Q: What does MACE-MPA-0 (machine-learned potential) give for a neutral missing Ta atom (site 1 of 3) in monoclinic Ta3Nb3AsP5 (space group #8) (36-atom host supercell, chemical potentials taken from the elemental phases)?
A: The defect formation energy is 2.5 eV.